First-principles data

DFT (PBEsol) predicts that PbTlSe2 [P4/mmm] has a logarithmic mean energy of the phonons that couple of 6.7 meV, a London penetration depth without defects of 81 nm, a coherence length without defects of 34 nm, a spread of the superconducting gap over the Fermi surface of 70 % and a product of λ and the phonons' mean square energy of 89 meV². r2SCAN meta-GGA predicts that MoIn6O12 [R-3] (remark: without LO-TO splitting) has a highest zone-center phonon frequency of 782 cm⁻¹.